AgI (#152); r²SCAN+rVV10; theoretical electronic band gap 1.25 eV [observed: AgI (phase not stated): band gap 2.9 eV (298 K, direct)]
CsH4F5 (I41/a); HSE06 hybrid DFT; theoretical electronic band gap 9.56 eV
Na4SrAs2 (#166); HSE06 hybrid DFT; theoretical electronic band gap 1.13 eV
CaSiB2O6 (#1); HSE06 hybrid DFT; theoretical electronic band gap 7.05 eV